Computed values

| Compound | Case | Theory | Remark | Quadrupole coupling constant C_Q of ¹¹⁵In [MHz] | EFG asymmetry parameter η |
|---|---|---|---|---|---|
| amorphous InGaZnO4 of low density (4.75 g/cm³) | In atom (neighbours O at 2.07, 2.10, 2.13, 2.15 and 2.17 Å; nearest metal Ga at 3.02 Å; 2.26 Å from the defect) at an O vacancy (charge +2; the missing O was bonded to 1 In, 1 Ga and 1 Zn; nearest metals Zn at 2.0 Å, In at 2.3 Å, Ga at 2.9 Å, Zn at 3.2 Å and Ga at 3.3 Å) | r²SCAN | such values missed their lab check, which had only other elements; a learned potential made the glass | 199 | 0.66 |